{"compound": "SiO2 (amorphous, surface OH: 4.1 nm⁻²)", "system": "band of the antisymmetric Si-O stretch of O bonded to two Si (one mode per cell) at the reacting site after the step O-H* + SiMe3(OEt) → O-SiMe3* + EtOH, supercell cross-section 1.5 nm²", "method": "r2SCAN+rVV10", "remark": "such values missed their lab check in r2SCAN+rVV10; one small patch, and a learned potential made the glass; the product may have lower forms", "harmonic wavenumber [cm-1]": 1064, "harmonic wavenumber with D in place of H [cm-1]": 1065}
{"compound": "dimerized Si(100) slab (2×1 reconstruction, one terminal H per dimer atom)", "system": "band of the bend of SiH bonded to three Si (2 modes per cell) at the reacting site before the step Si-H* + HfCl4 → Si-Cl* + HfHCl3, supercell cross-section 1.2 nm²", "method": "r2SCAN+rVV10", "harmonic wavenumber (intensity-weighted mean) [cm-1]": 619, "harmonic wavenumber with D in place of H [cm-1]": 458}
{"compound": "β-N4Si3", "space_group": "P63/m, hexagonal", "system": "pair made of C substituting for Si and C substituting for Si, charge -4, C1 but nearly Cs symmetry, local vibrational mode: the 3rd highest of 5 found about its light atoms", "method": "PBEsol at r2SCAN's lattice", "remark": "the structure may be metastable in r2SCAN; further local modes may be missing; may lie within the host's longitudinal optical band", "harmonic wavenumber [cm-1]": 1183}